Computed values

1. tetragonal CoMn [#123]: PBEsol total magnetic moment per atom 0.00 μB/atom
2. Sn2MnTe4 [C2/m], spins parallel: SOGGA total magnetic moment per atom 0.51 μB/atom
3. tetragonal MnMo7 [#123], (100) plane strained biaxially by -0.8%: PBEsol total magnetic moment per atom 0.16 μB/atom
4. monoclinic VAu4 [#12], (100) plane strained biaxially by +1%: HSE06 total magnetic moment per atom 0.00 μB/atom [experiment: unstrained VAu4 (I4/m): saturation moment per atom 0.2 μB (approximate, one of several experimental values)]